1. polar Pca2_1 ZrO$_2$(001) slab between the Ti faces of two TiN(111) electrodes shorted together, 8 cation planes thick, rock-salt TiN strained to fit the film, abrupt single-domain model, polarization counted from cubic fluorite, with 1/2 F added for each outermost cation at its top interface, polarized toward the top interface: RPBE on r2SCAN+rVV10 geometries (remark: the same calculation in HSE06 missed its lab check) Φ$_n$ (P pointing away from the interface) 0.75 eV, Schottky barrier for electrons Φ$_{Bn}$ (P toward the contact) 0.74 eV, Φ$_p$ (P pointing away from the interface) 3.22 eV, hole barrier height for polarization directed toward the interface 3.23 eV
2. polar Pca2_1 Hf$_{0.5}$Zr$_{0.5}$O$_2$(001) slab between the Ti faces of two TiN(111) electrodes shorted together, t = 8 cation planes, cation-ordered alloy, rock-salt TiN strained to lattice-match the film, sharp single-domain model, P measured from the cubic fluorite phase, W substituted for the electrode metal in its first plane at the top interface, P directed away from the top interface: TASK on r2SCAN+rVV10 geometries (remark: the same calculation in HSE06 missed its lab check; the film became distorted at an interface) Φ$_n$ (P pointing away from the interface) 1.62 eV, Schottky barrier for electrons Φ$_{Bn}$ (P toward the contact) 0.52 eV, Φ$_p$ (P pointing away from the interface) 3.68 eV, hole barrier height for polarization directed toward the interface 4.78 eV